Calculated properties

Within r²SCAN+rVV10, the ligand transfer F* + HI → I* + HF, which hands I to a top Sc atom (originally bonded to 5 F) on 5-coordinated surface site of ScF3 (100) (simulation cell with a 1.62 nm² cross-section parallel to the surface) (remark: this method missed its lab check on barriers; a barrierless path may exist; a higher saddle may lie on the way; the saddle covers only a later part of the step; the saddle covers only part of the step; the saddle may be that of another motion) is found to have a reverse barrier height referenced to the adsorbed products of 0.10 eV.
Within B3LYP-D4/C-PCM, the first intermediate in the aqueous oxidation of the Si-Si bond of SiF3-SiH2SiH3 (a cluster model of silicon) by HO2⁻ (3 further explicit waters, etchant at 1 mol/L, multistep oxidation; at this point: adduct) is found to have a d(Si–Si) for the bond to the leaving group of 2.346 Å, a length of the new Si-O bond of 1.672 Å and a ∠(new bond, bond to LG) of 124 deg.
Within RPBE on rescaled rev-vdW-DF2 geometries, subsurface F interstitial in Si-terminated C49-TiSi2(021) (axes a < c < b, the most weakly bound atom of an adsorbed layer of 9.8 F atoms/nm² (8 per cell), with the others left on the surface, most stable site up to 2.37 Å deep) (remark: the same calculation in rev-vdW-DF2 missed its lab check on pure metals; the real surface would probably be partly covered by its own adatoms; a host atom moved far off its site; metastable, as a structure with a displaced host atom lies lower) is found to have an energy difference ΔE with respect to F at the surface adsorption site of 3.23 eV.
Within r2SCAN, the 10 non-hydroxyl O atoms (those within 4 Å of the defect) at interstitial H (charge -1; as a hydroxyl; nearest metals Zn at 2.2 Å, Zn at 2.3 Å, Zn at 2.3 Å, Zn at 2.4 Å and Zn at 2.5 Å) in a-Ga-Zn-O (cation ratio Ga:Zn = 1:5) (remark: not checked against measurements; a learned potential made the glass; it may ionize in a larger cell; metals trap two of the electrons, and in HSE06 such forms are almost never as stable as charge +1; without the cell's charged background, about 0.2 eV higher per unit of positive charge) is found to have an average initial-state O 1s BE shift vs. the same atoms in the defect-free cell of 0.00 eV.
Within PBEsol (partly with r²SCAN force constants) + T-matrix and Boltzmann transport, a Sr atom occupying a Ga lattice site in ZnInGaO4 [R3m] (ordered structure, charge state -1, phonon-carrier scattering neglected, defect concentration 1×10²⁰ cm⁻³, directionally averaged) (remark: the same calculation in r2SCAN missed its lab check on dopants that give free carriers; the defect's scattering is probably a little low; the real, disordered material conducts heat much less well; probably a little high, from the phonon mesh) is found to have a suppression of the phonon thermal conductivity at 300 K of 23 % and an added lattice thermal resistivity Δ(1/κL) at 300 K of 13 m K/kW.
Within RPBE//rev-vdW-DF2, the reaction Mo((CH3)3CN)2(N(CH3)2)2* → Mo((CH3)3CN)2(CH3NCH2)(N(CH3)2)* + H* on Si-terminated tetragonal MoSi2(112) precovered with 4.8 Cl per nm² (1.65 nm² cell) (remark: the surface itself rearranges; the layer rearranges into a higher form than its reference, and a lower one may exist; it binds differently on the clean surface) is found to have a transition-state destabilisation relative to the clean surface, both energies referenced to the gas (positive = less stable) of 3.60 eV.
An N atom (bonded to 2 C and Zr; one of 2 alike) of intact adsorbed Zr(NMe2)4 on dehydrated a-SiO2 surface carrying free OH groups (1.4 per nm²) alongside strained, exposed Si atoms (adsorbate coverage of 0.69 per nm²) was studied in PBEsol ΔSCF on r²SCAN+rVV10 geometries (remark: its lab check passed, but had no case like this; one small patch, and a learned potential made the glass; the surface is metastable, as it has a lower form), where its N 1s BE (vs. E_vac of the adsorbate-free surface, one-point calibration to experiment) equals 404.49 eV.
the reaction H2O* → OH* + H* on Ir(211) precovered with 1.6 (MeCp) per nm² (1.82 nm² cell) was studied in harmonic transition-state theory on RPBE//rev-vdW-DF2, where its log10(kf/s⁻¹) at 200 °C equals 8.4, its log10(kf/s⁻¹) at 300 °C equals 9.2, its log10(kf/s⁻¹) at 400 °C equals 9.7 and its 300 °C reverse rate constant per site at unit coverages, log10(k/s⁻¹) equals 3.0.